DFT results

When F4MnO2Te (space group P-1) is calculated with r²SCAN+U, the largest atomic moment is 4.11 μB, the magnetisation is 0.00 T and the lead of parallel spins over the best other order is -15 meV per magnetic atom.

When ZnMn2O4 (space group I41/amd) is calculated with r²SCAN+U, the largest atomic moment is 3.33 μB, the magnetisation is 0.00 T and the lead of parallel spins over the best other order is -44 meV per magnetic atom.

When Cr2F7 (space group C2/c) is calculated with r²SCAN+U, the largest atomic moment is 2.39 μB, the magnetisation is 0.00 T and the lead of parallel spins over the best other order is -8 meV per magnetic atom.

When CrSeI (space group F-43m) is calculated with r²SCAN+rVV10, the largest atomic moment is 2.98 μB, the magnetisation is 0.43 T and the lead of parallel spins over the best other order is 3 meV per magnetic atom.

We ran r²SCAN on PbNb5Se8 (space group C2/m) (remark: the magnetic order is undecided) and found that its largest atomic moment is 0.09 μB, its magnetisation is 0.01 T, its size of the spin polarisation at Fermi level is 10 % and its lead of parallel spins over the best other order is 1 meV per magnetic atom.

We ran r²SCAN on Co2Cu4K3S6 (space group C2/m) and found that its largest atomic moment is 2.18 μB, its magnetisation is 0.00 T, its size of the spin polarisation at Fermi level is 0.0 % and its lead of parallel spins over the best other order is -32.3 meV per magnetic atom.

When CoFe2MnO6 (space group R3) is calculated with r²SCAN+U, the largest atomic moment is 3.90 μB, the magnetisation is 0.00 T and the lead of parallel spins over the best other order is -112 meV per magnetic atom.

When KIr4O8 (space group F-43m) is calculated with PBEsol, the largest atomic moment is 0.06 μB, the magnetisation is 0.03 T and the size of the spin polarisation at Fermi level is 18 %.

We ran r²SCAN+rVV10 on Co2Se4Si (space group Pban) and found that its largest atomic moment is 2.16 μB, its magnetisation is 0.00 T and its lead of parallel spins over the best other order is -151.7 meV per magnetic atom.

When B6EuRe2 (space group Immm) is calculated with PBE, the largest atomic moment is 6.47 μB, the magnetisation is 0.80 T, the size of the spin polarisation at Fermi level is 33 % and the lead of parallel spins over the best other order is 8 meV per magnetic atom.

When Li2BaNiO4 (space group I-42m) is calculated with r²SCAN+U, the largest atomic moment is 2.01 μB, the magnetisation is 0.46 T and the lead of parallel spins over the best other order is 13 meV per magnetic atom.

When Co2F5 (space group C2) is calculated with r²SCAN+U (remark: the magnetic order is undecided), the largest atomic moment is 3.08 μB, the magnetisation is 0.54 T and the lead of parallel spins over the best other order is -28 meV per magnetic atom.